{"formula": "hydrogenated amorphous silicon carbide (SiC:H) with 42% H (modelled as Si40C44H60)", "case": "reaction Si-C + CH3OH → Si-OCH3 + H-C of one molecule with one Si-C bond, at one 1.91 Å bond picked for a low transition state, with the attacked Si bonded to 1 H and 3 C, and the leaving C to 1 H and 3 Si at angles of 101°, 103° and 131° to the bond, at the transition state", "xc": "r2SCAN+rVV10", "remark": "the glass is a bond-switching model", "imaginary wavenumber with the rest of the glass held still [cm-1]": 173, "distance from the attacked Si to the leaving C [Å]": 2.76, "distance from the attacked Si to the molecule's O [Å]": 1.87, "distance from the molecule's O to the transferred H [Å]": 1.00, "distance from the leaving C to the transferred H [Å]": 1.90}
{"formula": "H12Si108 model of a-Si:H with 10% H", "case": "reaction Si-H + H2S → Si-SH + H2 of one molecule with one Si-H bond, at one 1.5 Å bond picked as typical, with the attacked Si bonded to 1 H and 3 Si, and the leaving H to 1 Si, at the transition state", "xc": "r2SCAN+rVV10", "remark": "a learned potential made the glass", "imaginary wavenumber with the rest of the glass held still [cm-1]": 665, "distance from the attacked Si to the leaving H [Å]": 1.78, "distance from the attacked Si to the molecule's S [Å]": 2.69, "distance from the molecule's S to the transferred H [Å]": 1.89, "distance from the leaving H to the transferred H [Å]": 0.88}